Task: estimate the LAK on r2SCAN geometries result for an In atom (neighbours O at 2.08, 2.13, 2.13, 2.22 and 2.39 Å; nearest metal Zn at 3.13 Å; 2.81 Å from the defect) at an O vacancy holding one H (charge 0; as H on metal; the missing O was bonded to 3 In and 1 Ga; nearest metals In at 1.9 Å, Zn at 2.1 Å, In at 2.3 Å, Ga at 3.0 Å and Ga at 3.5 Å) in amorphous InGaZnO4 with a low mass density of 5.53 g cm⁻³ (remark: not checked against measurements; a learned potential made the glass; the isotropic part lacks core polarization; this form is never the stable one in HSE06).
Answer: A_iso(¹¹⁵In) 271 MHz, principal value of A(¹¹⁵In) with the smallest magnitude 265 MHz, ¹¹⁵In hyperfine interaction along the principal axis of second-strongest coupling 265 MHz and largest-magnitude eigenvalue of the In-115 hyperfine matrix 284 MHz